DFT results

Within r²SCAN, an O vacancy with added N near the interface of amorphous Al2O3 on amorphous InGaZn4O7 (2.2 Å into the amorphous InGaZn4O7 from interface 1) (remark: one site in one model; a metastable level in HSE06; the glass itself may hold the carrier; includes a wider rearrangement of the stack; the same calculation in HSE06 missed its lab check) is found to have a trap energy ET − EV for the +2/+1 transition, with respect to the a-InGaZn4O7 valence band of 0.63 eV. an O vacancy with added NH near the a-HfO2/a-InGaZn4O7 interface (0.6 Å into the amorphous InGaZn4O7 from interface 1) was studied in HISS (remark: one site in one model; a metastable level in HSE06; the passivant doesn't stay bonded at the defect; includes a wider rearrangement of the stack; the same calculation in HSE06 missed its lab check), where its trap energy ET − EV for the +4/+3 transition, with respect to the a-InGaZn4O7 valence band equals 2.00 eV.